Computed values

When Ti8C5 in R-3m is calculated with r2SCAN, the E_f is -0.85 eV atom⁻¹.